First-principles data

At the r2SCAN-D4//ωB97X-D3(BJ) level, the gas-phase electron-impact dissociative ionization GeH3Br + e⁻ → H⁺ + GeH2Br + 2e⁻ (remark: not checked against measurements) shows a thermodynamic threshold (T = 0 K) of 16.95 eV.